formula  space group  lab value  functional  E$_f$ [eV/atom]
CuAl3PN5  P-421m  -  r2SCAN+rVV10  -1.2
IrNaSSe  P3m1  -  r2SCAN+rVV10  -0.8
Cr$_9$Si$_2$O$_{15}$(CH$_3$)$_2$(BO$_3$)  P3  -  r2SCAN+U+rVV10  -2.0
B20 RuSi  -  RuSi (phase not stated): formation enthalpy -84.5 kJ/mol (298 K)  DFT (r2SCAN)  -0.7
L21 Fe$_2$SiTi  -  -  DFT (r2SCAN)  -0.5
Ru$_7$Sb$_8$Sr$_4$  C2/m  -  SCAN  -0.5
CsAgZrTe2S  P21/m  -  r2SCAN+rVV10  -1.2
Al$_7$Pd$_{16}$Ta$_6$  Fm-3m  -  DFT (LDA)  -0.6
Bi$_3$LuO$_6$  P-1  -  r2SCAN+U  -1.9
SrPtO3  Pnma  -  r2SCAN+rVV10  -1.8
KSr2Ni5Ge5  Amm2  -  r2SCAN+rVV10  -0.4
RhBi  P4/nmm  -  DFT (r2SCAN)  -0.1
La$_2$Si$_2$Y  P4/mbm  -  DFT (r2SCAN)  -0.8
AgCsTe  P4/nmm  -  HSE06+D3  -0.7
Mo$_8$NiP$_3$  P1  -  DFT (r2SCAN)  -0.4
Cu$_3$PSSe$_3$  Cm  -  DFT (r2SCAN)  -0.2
BeCN2  Fddd  -  DFT (r2SCAN)  -0.5
Ca$_2$Cu$_2$Mg  Immm  -  DFT (r2SCAN)  -0.1
FeIrSn  F-43m  -  DFT (r2SCAN)  -0.1
Pb$_2$Ta$_6$W$_5$  I4/mmm  -  DFT (r2SCAN)  0.0
MoP$_2$  Cmc2$_1$  -  DFT (r2SCAN)  -0.6
AgCoTe4  P21/c  -  r2SCAN+rVV10  -0.1
Ag$_7$S$_8$Sr$_4$  P3m1  -  DFT (r2SCAN)  -1.1
IO$_2$Ta  Cmcm  -  DFT (r2SCAN)  -2.3